1. N occupying the oxygen site in amorphous 3:1:2 In-Ga-Zn oxide, at an O site originally bonded to Zn at 1.93 Å, In at 2.17 Å, Zn at 2.22 Å, In at 2.26 Å: HSE06 hybrid DFT (remark: a learned potential made the glass; not checked against measurements, and a related check on crystals missed; a single hole may be bound too weakly; one site in one model; includes a lasting rearrangement of the glass) (0/+) CTL below the CBM 0.41 eV, (0/+) CTL above the VBM 1.60 eV